Simulation summary

La3Pt4As2 (C2/m) was studied in r²SCAN, where its average La Bader charge equals 1.72 e, its average Pt Bader charge equals -0.99 e and its average As Bader charge equals -0.60 e.

orthorhombic RbPtOsO₆ (Imma) was studied in r²SCAN, where its average Rb Bader charge equals 0.91 e, its average Pt Bader charge equals 1.80 e, its average Os Bader charge equals 2.73 e and its average O Bader charge equals -0.91 e.